First-principles data

## zinc blende AlP (F-43m), Cu_Al
HSE06 results
distance from the Cu atom to its nearest neighbour, P (charge 0): 2.30 Å
displacement of the Cu atom from the lattice site (charge 0): 0.09 Å
distance from the Cu atom to its nearest neighbour, P (charge -2): 2.31 Å
displacement of the Cu atom from the lattice site (charge -2): 0.01 Å